DFT results

With SCAN+rVV10, we obtain for NbTaW7 [Fmm2] a D(E) averaged from about 0.4 eV below to about 0.4 eV above E_F of 0.391 states/eV per atom.
Calculations on TiBaPN [P4/nmm] with DFT-HSE06 yield a D(E) averaged from about 0.4 eV below to about 0.4 eV above E_F of 0.066 states/eV per atom.
With r2SCAN+SOC, we obtain for Zn₂Ir₂B [P4/mbm] a D(E) averaged from about 0.4 eV below to about 0.4 eV above E_F of 0.324 states/eV per atom.
Calculations on Cu₅Ti [F-43m] with DFT-r2SCAN yield a lattice parameter a of 6.701 angstrom.
With DFT-PBEsol, we obtain for a neutral missing platinum atom (V_Pt) (site 4 of 4) in Zn₂Pt₉Nb [P4/mmm] (periodic cell with 24 atoms) a D(E) averaged from about 0.4 eV below to about 0.4 eV above E_F of 0.627 states/eV per atom.
Calculations on MgBa₂SbO₆ [Fm-3m] with DFT (LDA) yield a D(E) averaged from about 0.4 eV below to about 0.4 eV above E_F of 0.668 states/eV per atom.
With DFT-HSE06, we obtain for a neutral missing germanium atom (V_Ge) (next to 5 Ge, 2 Nb and 3 Ti) in NbTi₃Ge₅Si₃ [P2] (periodic cell with 36 atoms) a D(E) averaged from about 0.4 eV below to about 0.4 eV above E_F of 0.306 states/eV per atom.
With PET-OMat-S (machine-learned potential), we obtain for Mg2Ag3PdZn2 [Fmmm] a modulus of rigidity (Hill average) of 19.89 GPa, an isotropic Young's modulus in the Voigt–Reuss–Hill (VRH) scheme of 55.17 GPa, a Γ-point frequency of the computational cell's topmost phonon branch of 265.2 1/cm, a polycrystalline Poisson's ratio ν (Hill average) of 0.387, a longitudinal wave velocity of the polycrystalline aggregate of 3.775 km/s and a S-wave velocity of the polycrystalline material of 1.620 km/s.